{"compound": "Ga4Li2PtRh", "space_group": "R-3m, No. 166", "system": "+2% biaxial epitaxial strain on (0001), i.e. {111} referred to the cubic parent cell", "method": "GGA-PBE", "a-axis length [Å]": 4.428, "cell length c [Å]": 21.04}
{"compound": "Bi2S2Se", "system": "two-dimensional crystal", "method": "GGA-PBE", "remark": "doubtful", "electron affinity χ [eV]": 5.0}
{"compound": "AgAl6", "space_group": "C2/m, No. 12", "system": "copper substitutional on silver, 1/4 substitution", "method": "PET-OMat-S (machine-learned potential)", "substitution energy E_sub [eV]": -0.2}
{"compound": "HfSSe", "space_group": "P3m1, No. 156", "system": "two-dimensional crystal, 1-layer slab", "method": "HSE06@PBE", "computed band gap [eV]": 1.6}
{"compound": "In2N3Y(0 1 0)", "space_group": "Immm, No. 71", "system": "9.6 Å thick layer", "method": "PW91", "computed band gap [eV]": 0.5}
{"compound": "As6Nb3P2Ta", "space_group": "Cm, No. 8", "method": "GGA-PBE", "cell volume per atom [Å3/atom]": 18}
{"compound": "alpha-magnesium antimonide", "system": "neutral magnesium vacancy (7-fold site), supercell of 30 atoms, under magnesium-rich conditions", "method": "GGA-PBEsol", "E_form [eV]": 1.8}
{"compound": "Ba2CaPbNb4O12", "space_group": "I4/mmm", "method": "GGA-PBEsol", "K0 [GPa]": 190}
{"compound": "RhO2", "space_group": "P42/mnm", "method": "GGA-PBE", "density of states within about 0.4 eV of the Fermi energy [states/eV per atom]": 0.596, "intraband plasma frequency ωp (isotropic average) [eV]": 3.582, "Drude plasma frequency for light polarized in the basal plane [eV]": 3.733, "bare c-axis plasma frequency ωp,c [eV]": 3.258, "ρ0λ averaged over transport directions [10⁻¹⁶ Ω m²]": 11.31, "basal-plane resistivity scaling figure of merit (ρ0λ) [10⁻¹⁶ Ω m²]": 10.94}
{"compound": "germanium disulfide", "space_group": "P42/nmc, No. 137", "system": "two-dimensional crystal, 4-layer slab", "method": "PBE+D3(BJ)", "electron affinity χ [eV]": 4.5}
{"compound": "C2Si(11-20)", "space_group": "P3m1, No. 156", "system": "8.8 Å thick layer", "method": "r2SCAN+rVV10", "surface energy per unit area [J/m^2]": 2.6}
{"compound": "Ge2N2O", "space_group": "Cmc21", "system": "(010) surface, 11.7 Å film", "method": "WC", "computed Eg^dir [eV]": 1.599}
{"compound": "Bi2Sb2SeTe5", "space_group": "C2/m, No. 12", "method": "PBEsol+D3", "remark": "doubtful: it includes the strain energy of another functional's geometry", "formation energy from the elements [eV per atom]": -0.2}
{"compound": "Cs2F6PbSn", "space_group": "P4/mmm, No. 123", "method": "SevenNet-0 (machine-learned potential)", "cell volume per atom [Å3/atom]": 23}
{"compound": "AlGa2O6Sc", "space_group": "Cm, No. 8", "method": "GGA-PBEsol", "maximum zone-centre vibrational frequency of the computational cell [cm⁻¹]": 751.5, "formation energy referenced to the Cm phases of ScGa3O6 and ScAl3O6 [meV per atom]": -6.261}
{"compound": "BCoFe", "space_group": "Ima2, No. 46", "method": "GGA-PBEsol", "a-axis length [Å]": 4.149, "lattice parameter b [Å]": 4.975, "cell length c [Å]": 4.968}
{"compound": "As2HfNi4(0 0 1)", "space_group": "P42/mnm, No. 136", "system": "3.8 Å thick layer", "method": "r2SCAN+rVV10", "density of states within about 0.2 eV of the Fermi energy [states/eV per atom]": 0.956}
{"compound": "B1 manganese(II) oxide(0 0 1)", "system": "6.5 Å thick layer", "method": "GGA-PBEsol", "remark": "not the ground state", "surface energy per unit area [J/m^2]": 0.6}
{"compound": "yttrium niobate(0 1 0)", "space_group": "P2/c, No. 13", "system": "10.8 Å thick layer", "method": "GGA-PBEsol", "surface energy per unit area [J/m^2]": 1.4}
{"compound": "BiSbSTe2", "space_group": "R3m", "method": "MACE-MPA-0+D3(BJ) (machine-learned potential)", "remark": "without LO-TO splitting", "highest-frequency Γ mode without LO–TO splitting [cm⁻¹]": 214}
{"compound": "Al5As4In3P4", "space_group": "P1, No. 1", "method": "GGA-PBE", "cell volume per atom [Å3/atom]": 24}
{"compound": "SnSiGe2O8", "space_group": "Pmmm", "method": "LDA", "remark": "doubtful: it includes the strain energy of another functional's geometry", "formation energy referenced to the Pmmm phases of SnSi3O8 and SnGe3O8 [meV per atom]": 31.20}
{"compound": "BaF4Sr", "space_group": "R-3m, No. 166", "method": "GGA-PBE", "lowest q = 0 optical phonon frequency ν_opt (minus sign if imaginary) [cm⁻¹]": 76.40, "average high-frequency dielectric constant": 2.276, "isotropically averaged refractive index n(λ → ∞)": 1.508, "Δn (ne − no)": 0.003}
{"compound": "Bi2MnSe2Te2", "space_group": "R-3m, No. 166", "system": "two-dimensional crystal, 1-layer slab", "method": "PBE+D3(BJ)", "average distance from each atom to its closest neighbor [Å]": 2.854, "vertical height h between the lowest and highest atoms [Å]": 10.58, "a-axis length [Å]": 4.159}
{"compound": "AlGaO6Sc2", "space_group": "Cm, No. 8", "method": "GGA-PBEsol", "CBM effective mass [m0]": 0.53}
{"compound": "niobium diarsenide(1 0 0)", "space_group": "C2/m, No. 12", "system": "8.1 Å thick layer", "method": "MACE-MPA-0 (machine-learned potential)", "surface energy per unit area [J/m^2]": 1.4}
{"compound": "MgSn", "system": "(100) thin film, ≈11-Å-thick layer with the outermost Mg substituted by Ag, indices in the ordered crystal's lattice basis", "method": "LDA", "average distance from each atom to its closest neighbor [Å]": 2.814, "vertical height h between the lowest and highest atoms [Å]": 8.757, "separation between a replacement atom and the closest atom in the rest of the thin film [Å]": 2.664}
{"compound": "zinc blende copper(I) chloride(1 1 0)", "space_group": "F-43m, No. 216", "system": "16.8 Å thick layer", "method": "GGA-PBEsol", "remark": "doubtful: the cells may differ in a second way, such as a distortion that only some of them made, so their differences needn't come from the stated change", "surface energy per unit area [J/m^2]": -0.2}
{"compound": "CdHgS2", "space_group": "R3m", "system": "(11-20) surface, 8.4 Å film", "method": "GGA-PBEsol", "electron affinity χ [eV]": 4.8}
{"compound": "ε-cobalt monosilicide", "system": "gold substitutional on cobalt, 1/16 substitution", "method": "GGA-PBE", "substitution energy E_sub [eV]": 2.8}
{"compound": "Ba4Cu2O3S3", "space_group": "P1, No. 1", "method": "GGA-PBE", "a-axis length [Å]": 4.011, "lattice parameter b [Å]": 8.066, "cell length c [Å]": 8.951}
{"compound": "C16 RhZr2", "method": "GGA-PBEsol", "cell volume per atom [Å3/atom]": 19}